DFT results

- AlGeP (P3m1, trigonal), germanium vacancy, Wyckoff position 1c at (2/3, 1/3, 0.65), chemical potential limit giving the lowest defect formation energy: r2SCAN with HSE06 band edges (remark: further charges may be stable) formation energy with Fermi level at valence band top (charge +1) 2.49 eV, formation energy with Fermi level at valence band top (charge 0) 2.20 eV, formation energy with Fermi level at valence band top (charge -1) 2.94 eV, formation energy with Fermi level at valence band top (charge -2) 4.19 eV